Simulation summary

| compound | space group | system | method | result |
|---|---|---|---|---|
| CdHg6S7 | R3m | - | DFT (r2SCAN) | lowest Γ-point phonon frequency excluding acoustic modes (imaginary reported as negative) 15.14 cm-1 |
| Li3Tl | Fm-3m | under 3 GPa | DFT-PBEsol | DOS within ~0.2 eV of EF 0.358 states/eV per atom; ⟨vF⟩ 8.985 10⁵ m/s |
| ZnCd4S2Te3 | R3m | - | EV93 | computed lowest direct band-gap energy E_dir 0.719 eV |
| Cd3Hg2S4Te | R3m | - | AM05 | V/N 27.2 A^3/atom |
| LaNi2In | R-3m | - | hybrid DFT (HSE06) | DOS within ~0.2 eV of EF 0.513 states/eV per atom; ⟨vF⟩ 5.442 10⁵ m/s |
| MgNi2AsP | Fmm2 | - | OFR2 | DOS within ~0.4 eV of EF 0.453 states/eV per atom |
| SrFePtP2 | I-4m2 | - | optB88-vdW | DOS within ~0.2 eV of EF 0.651 states/eV per atom |
| ZrSn2S4Se2 | Cm | +1.5% (010) biaxial strain, out-of-plane dimension fixed | DFT (LDA) | energy relative to the unstrained structure 2.612 meV/atom; average in-plane normal stress (+ tensile, − compressive) 1.166 GPa |